First-principles data

DFT-r2SCAN run on Mg8In2Sn (space group C2/m) finished: reflectance (450 nm) = 84 %, reflectance (550 nm) = 83 %, reflectance (633 nm) = 83 %, reflectance (650 nm) = 83 %
DFT-r2SCAN run on Br1 F1 O1 Pb2 (space group #67) finished: distance to the next valence band = 0.00 eV
DFT-r2SCAN run on Al1 As1 F1 Na1 O4 (space group #15) finished: field gradient Vzz (F) = 10.3 ×10²¹ V/m², field gradient's asymmetry (F) = 0.33
r2SCAN+rVV10 run on As2 Cs2 Hg1 K2 (space group #166) finished: electrons per atom (filled shells, Cs 5p) = 6.0, band centre from the valence band top (filled shells, Cs 5p) = -9.46 eV, electrons per atom (filled shells, K 3p) = 6.0, band centre from the valence band top (filled shells, K 3p) = -14.85 eV, electrons per atom (filled shells, Hg 5d) = 9.9, band centre from the valence band top (filled shells, Hg 5d) = -7.11 eV
DFT-HSE06 run on PbFePtO6 (space group P-3) finished: calculated band gap = 0.96 eV
DFT-r2SCAN run on SrSn4(PO4)6 (space group R-3) finished: electrons per atom (filled shells, O 2p) = 5.1, band centre from the valence band top (filled shells, O 2p) = -2.57 eV
r2SCAN+rVV10 run on C17H10N2O4 (space group #2) finished: electrons per atom (filled shells, C 2p) = 2.6, band centre from the valence band top (filled shells, C 2p) = -4.58 eV, electrons per atom (filled shells, H 1s) = 0.7, band centre from the valence band top (filled shells, H 1s) = -5.13 eV, electrons per atom (filled shells, O 2p) = 4.6, band centre from the valence band top (filled shells, O 2p) = -2.91 eV
r2SCAN+rVV10 run on Na2BeGeTe4 (space group I-4) finished: electrons per atom (filled shells, Ge 4s) = 1.4, band centre from the valence band top (filled shells, Ge 4s) = -9.15 eV, electrons per atom (filled shells, Ge 4p) = 2.5, electrons per atom (filled shells, Te 5s) = 1.7, band centre from the valence band top (filled shells, Te 5s) = -10.67 eV, electrons per atom (filled shells, Te 5p) = 4.5